Calculated properties

α-cristobalite SiO2(101) slab with single (Q3) silanols at a coverage of 4.9 nm⁻², C atom (in C2H6Al; bonded to 3 H and Al; one of 2 alike) of the adsorbed product of the step O-SiMe3* + AlMe3 → O-AlMe2* + SiMe4 (earlier: SiMe3(NMe2) binds at O-H and loses NMe2 as HNMe2), surface coverage 0.61 nm⁻²
functional: r2SCAN ΔSCF on r2SCAN+rVV10 geometries
remark: not checked against measurements; the product may have lower forms
ΔE_B(C 1s) relative to gaseous Me3Al (reference C bound to 3 H and Al): -0.38 eV
initial-state contribution to the C 1s core-level shift relative to C bonded to 3 H and Al in gas-phase AlMe3: 0.23 eV
final-state (screening) part of the C 1s shift (relative to C bonded to 3 H and Al in gaseous AlMe3): -0.61 eV